Calculated properties

| Compound | Symmetry | System | Functional | Remark | Result | experiment |
|---|---|---|---|---|---|---|
| ordered Ge$_{0.375}$Si$_{0.625}$ | Amm2, no. 38 | - | DFT (PBEsol) | - | crystal density 3.549 g/cm3; average nearest-neighbour interatomic distance 2.374 Å; lattice parameter a 3.899 Å; cell length b 7.802 Å; c 11.02 Å; mean distance between the germanium site and the 4 closest atoms 2.407 Å | - |
| β-MgCl$_2$ | - | under biaxial strain of +1.5% in the (0001) plane | PBEsol+D3(BJ) | - | m$_e$* 0.36 m₀ | - |
| ordered Hf$_{0.25}$Ti$_{0.75}$Si | Pm, no. 6 | (001)-plane biaxial strain: +1%, cell clamped out of plane | PET-OMat-S (machine-learned potential) | - | total energy per atom referenced to zero strain 3.368 meV atom⁻¹; average in-plane normal stress (+ tensile, − compressive) 3.398 GPa | - |
| Ge4SSe2Te | Pm | - | SCAN | doubtful: it includes the strain energy of another functional's geometry | E$_f$ -0.14 eV atom⁻¹ | - |
| PbSnCl$_4$ (lead tin chloride) | R$\bar{3}$m, no. 166 | - | DFT-LDA | - | calculated smallest direct gap 2.907 eV | - |
| Ba4Se3S | Pm-3m | - | LAK | - | Hill shear modulus 23.87 GPa; VRH Young's modulus 59.89 GPa; C11 90.06 GPa; C12 15.90 GPa; C44 17.65 GPa | - |
| LuOs2Si2 | I4/mmm | - | DFT (PBE) | - | ρ$_0$ × λ (∥ c) 9.552 10⁻¹⁶ Ω m² | - |
| CaTiO3 | Pm-3m | on the lattice of SrTiO3 | GW (G₀W₀@PBE) | - | calculated smallest direct gap 3.656 eV | unstrained CaTiO3 (orthorhombic perovskite, Pnma): smallest direct gap = 3.5 eV (Gamma-Gamma, approximate) |
| VTe$_2$ (vanadium telluride) | - | 2D form | DFT (PBEsol) | - | work function Φ 4.62 eV | - |
| 2H-SiC | P63mc | started as wurtzite | PET-OMat-S (machine-learned potential) | doubtful: it includes the strain energy of another functional's geometry | ΔE relative to P3m1 -775.7 meV atom⁻¹ | - |
| C1 Mg1 Se1 Sn1 | R3m, no. 160 | - | DFT (PBEsol) | - | lattice parameter a 3.847 Å; c 20.23 Å; crystal density 4.496 g/cm3; average nearest-neighbour interatomic distance 2.249 Å; shortest center-to-vertex distance in the Sn coordination polyhedron 2.016 Å; largest Sn–ligand distance in the first coordination shell 2.016 Å | - |
| MgGe2TiO5 | P3m1 | on the lattice of MgGe2HfO5 | r2SCAN+rVV10 | - | average nearest-neighbour interatomic distance 1.995 Å; mean distance between the titanium site and the 6 closest atoms 2.035 Å | - |